Computed values

When the (100) surface plane of ScAlO3 (C2/m) (d_slab = 12.5 Å) is calculated with r2SCAN meta-GGA, the ionization energy is 6.77 eV.

We ran HSE06@PBE on a substitutional Br impurity at the S site (BrS) (site 4 of 5) in a sheet of W2MoS5Se (1/15 substitution) (remark: doubtful) and found that its ionization energy is 4.68 eV.

We ran DFT (PBEsol) on a 2D slab of In3Se2S and found that its ionization energy is 6.11 eV.

We ran DFT-LDA on a 2D slab of InS (C2/m) (5 layers thick) and found that its ionization energy is 5.70 eV.

We ran HSE06 hybrid DFT on a 2D slab of CdI2-type MgBr2 (2 layers thick) and found that its ionization energy is 8.17 eV.

When a 2D slab of Sb2Te3 is calculated with PBE+D3, the ionization energy is 4.92 eV.

When the (101) surface plane of NaInTe2 (I4/mcm) (d_slab = 5.4 Å) is calculated with DFT (PBEsol), the ionization energy is 4.30 eV.

When a 2D slab of Pt2SSe3 (Pm) (1 monolayer) is calculated with rev-vdW-DF2 (remark: doubtful), the ionization energy is 6.16 eV.

When a 2D slab of InTe (P63/mmc) (2 layers thick) is calculated with HSE06 hybrid DFT, the ionization energy is 5.47 eV.

When a thin (110)-oriented layer of InSb (roughly 9 angstroms thick) is calculated with DFT (PBEsol), the ionization energy is 4.62 eV.

In the lab, GaTe (C2/m) shows an ionisation energy of 4.95 eV. When a sheet of hexagonal GaTe (P63/mmc) (2 layers) is calculated with PBE+D3(BJ), the ionization energy is 4.90 eV.

We ran DFT (PBE) on the (010) surface plane of KSb2 (C2/m) (d_slab = 8.4 Å) and found that its ionization energy is 3.91 eV.

When a thin (010)-oriented layer of BaSnS2 (approx. thickness 12 Å, Pb instead of the outermost Ba) is calculated with HSE06@PBE, the ionization energy is 5.29 eV.

We ran PBE0@PBE on a 2D slab of alpha-TeI (1 monolayer) and found that its ionization energy is 6.25 eV.

When the (100) surface plane of PdSeS (Pca21) (d_slab = 5.8 Å) is calculated with DFT (PBE), the ionization energy is 5.32 eV.

When a sheet of rucklidgeite (PbBi2Te4) (R-3m) (1 layer) is calculated with HSEsol, the ionization energy is 5.84 eV.

When the (110) surface plane of thortveitite-type Cd2V2O7 (d_slab = 16.6 Å) is calculated with r2SCAN meta-GGA, the ionization energy is 7.45 eV.

When the (010) surface plane of Ag3SnP7 (P21/m) (d_slab = 16.5 Å) is calculated with HSE06@PBE, the ionization energy is 5.46 eV.

When the (010) surface plane of Ta2O5 (Cmmm) (d_slab = 13.0 Å) is calculated with DFT (PBEsol), the ionization energy is 5.64 eV.

We ran DFT (PBE) on the (010) surface plane of In4GaSb5 (Cm) (d_slab = 4.6 Å) and found that its ionization energy is 4.81 eV.

When the (010) surface plane of HfO2 (Pca21) (d_slab = 5.0 Å) is calculated with r2SCAN meta-GGA, the ionization energy is 7.52 eV.

When a sheet of SnGeBi4Te8 (C2/m) (2 layers) is calculated with r2SCAN+rVV10, the ionization energy is 5.07 eV.

When the (010) surface plane of β-NaFeO2-type LiGaS2 (d_slab = 15.8 Å) is calculated with optB88-vdW, the ionization energy is 6.59 eV.

When the (110) surface of YPaO4 (I41/amd) (7.5 Å film) is calculated with r2SCAN meta-GGA, the ionization energy is 5.14 eV.